First-principles data

Task: estimate the HSE06-D3(BJ) on r2SCAN+rVV10 geometries result for a bilayer of WSSe (S-W-Se from the bottom) on WSSe (Se-W-S from the bottom) in AbA AbA stacking (4 GPa pressure applied perpendicular to the layers, first letter is the lowest site, anion sites in capitals) (remark: not checked against measurements; sensitive to the layer spacing, which this method didn't relax).
Answer: total energy (enthalpy under pressure) referenced to AbA BcB stacking 268.88 meV per unit cell